Simulation summary

r2SCAN meta-GGA run on Ta6CrOsRu4 (space group Immm), at 1.5 GPa finished: density of states N(E) averaged over approximately E_F ± 0.4 eV = 0.819 states/eV per atom